Computed values

InZnBa (#12) / PET-OMat-S (machine-learned potential) (remark: doubtful: it relaxed to a cell whose proportions differ from the given one's by over 8%) / Voigt–Reuss–Hill shear modulus: 13.21 GPa / Hill Young's modulus E_H: 33.90 GPa / Poisson's ratio from the Hill-averaged bulk and shear moduli: 0.283 / polycrystalline longitudinal elastic wave velocity v_l: 2.760 km s⁻¹ / shear sound speed (polycrystalline): 1.519 km s⁻¹ / Debye characteristic temperature from elastic data: 161.0 K
stannite SnCdCu₂Se₄, Si incorporated on the Se sublattice, on 1 of 16 sublattice sites / r2SCAN+D3(BJ) / substitution energy E_sub: 2.51 eV
CoZrHfSi₂ (#12), neutral Co on the Hf site, supercell of 30 atoms / HISS / DOS spin polarization near E_F: 2.98 % / net magnetic moment of the simulation cell (spin only): 8.875 Bohr magnetons / maximum spin magnetic moment on a single atom: 1.931 Bohr magnetons
Zn₂HfMg (#225), Li incorporated on the Mg sublattice, on 1 of 8 sublattice sites / HSE / DOS within ~0.4 eV of E_F: 0.256 states/eV per atom
Al₂CuPt₂MnTi₂ (#115), Ge incorporated on the Al sublattice, on 1 of 8 sublattice sites / vdW-DF3-opt1 / DOS within ~0.4 eV of E_F: 0.637 states/eV per atom
KICl2 (C2/c), (001) surface, 8.7 Å film / HSE / CBM depth below vacuum: 3.47 eV
Pd₅Ti₃ (#123), Re incorporated on the Ti sublattice (next to 9 Pd and 5 Ti), on 1 of 12 sublattice sites / optB88-vdW / DOS within ~0.4 eV of E_F: 0.791 states/eV per atom / DOS spin polarization near E_F: -0.90 % / net magnetic moment of the simulation cell (spin only): 1.307 Bohr magnetons / maximum spin magnetic moment on a single atom: 0.693 Bohr magnetons
cubic perovskite NbBaO₃ / HSE / computed energy band gap: 0.00 eV
TiHfGe (#139) / HSEsol / DOS within ~0.4 eV of E_F: 0.683 states/eV per atom
NiCoGe, (10-10)-cut slab, thickness t ≈ 11 Å (ordered-cell indices) / HSE / net spin moment: 0.56 Bohr magnetons per atom
(10-10) ZnMn₂C surface (#194), thickness t = 9.7 Å / GGA-PBEsol / surface energy γ: 2.55 J m-2
V₂ZrHfC₃N (#10) / GGA-PBEsol (remark: doubtful: the cells may differ in a second way, such as a distortion that only some of them made, so their differences needn't come from the stated change) / DOS within ~0.4 eV of E_F: 0.401 states/eV per atom / ΔH_mix relative to Hf₂V₂C₃N (R-3m) and Zr₂V₂C₃N (R-3m): -0.039 meV atom⁻¹
PbFe2SnO6 (Pmn21) / HSE (remark: not the ground state; doubtful: it includes the strain energy of another functional's geometry) / formation energy: -1.38 eV/atom
Cu₅Pt₆Sb, (001)-cut slab, ca. 12 Å thick, in the ordered crystal's own setting, outermost Cu sites occupied by Ni / r²SCAN / DOS within ~0.2 eV of E_F: 0.656 states/eV per atom / DOS spin polarization near E_F: -36.12 % / maximum spin magnetic moment on a single atom: 1.133 Bohr magnetons
Ge₂C (#141), neutral Ge self-interstitial, supercell of 30 atoms / r2SCAN+rVV10 / DOS within ~0.4 eV of E_F: 0.131 states/eV per atom
(010) ordered PbS₀.₇₅Se₀.₂₅ surface (#11), thickness t = 8.4 Å / LDA (remark: doubtful: it includes the strain energy of another functional's geometry) / surface energy γ: 0.41 J m-2
AgCo₂Sc₅ (#69) / vdW-DF3-opt1 / DOS within ~0.4 eV of E_F: 1.002 states/eV per atom
Fe7Al (I4/mmm), Si substituting for Al, 1 in 4 / GGA-PBEsol / substitution energy E_sub: -0.71 eV
Mn₂W (#194), Co incorporated on the Mn sublattice (site 1 of 2), Co doping level: 12.5% / r²SCAN / a-axis lattice constant: 4.639 Å / c: 7.768 Å / average distance from the dopant site to its 6 nearest neighbors: 2.389 Å / relative change in volume per atom: -0.553 %
W₂La₃N₆ (#139) / PET-OMAD-S (machine-learned potential) / volume per atom: 14.7 A^3/atom
(110) Heusler AlPd₂Sc surface, thickness t = 8.9 Å / vdW-DF-cx (remark: doubtful) / DOS within ~0.2 eV of E_F: 0.570 states/eV per atom
Cu₃La₂Ca (#123) / OFR2 (remark: doubtful: it includes the strain energy of another functional's geometry) / formation energy: -0.08 eV/atom
Ag₃SbS₂Se₂ (#5), O incorporated on the S sublattice, on 1 of 8 sublattice sites / r²SCAN / computed largest energy gap near the Fermi level: 0.560 eV / computed energy gap between occupied and unoccupied states: 0.421 eV
MgCaC₃ (#31) / PET-MAD-S 1.6 (machine-learned potential) / incompressibility: 79 GPa
Ta7Mo (R-3m), neutral Ta vacancy (next to 3 Mo and 11 Ta), 32-atom cell / HSE / DOS within ~0.4 eV of E_F: 0.946 states/eV per atom
SnSb₃ (#25), Bi incorporated on the Sb sublattice (next to 2 Sb and 4 Sn), on 1 of 24 sublattice sites / SCAN+rVV10 (remark: doubtful: it includes the strain energy of another functional's geometry) / substitution energy E_sub: 0.51 eV
(110) Ru₃Sr₂O₈ surface (#12), thickness t = 5.4 Å / HSE / ionisation energy: 4.58 eV
L12 Ir₃Ti, W incorporated on the Ti sublattice, on 1 of 8 sublattice sites / PET-MAD-S 1.6 (machine-learned potential) / substitution energy E_sub: 1.42 eV
Ta2V3Ni (R-3m), Mo substituting for Ta, 1 in 8 / HSE (remark: doubtful: it includes the strain energy of another functional's geometry) / substitution energy E_sub: 0.51 eV
RuNbO4 (P-421m), (100) surface, 9.6 Å film / HSE / ionisation energy: 6.76 eV
Be₂Si₂NAs₃ (#5) / GGA-PBEsol / 50th-percentile optical transition energy: 4.278 eV
Sc₃As₂Te (#194) / HSE / DOS within ~0.4 eV of E_F: 0.241 states/eV per atom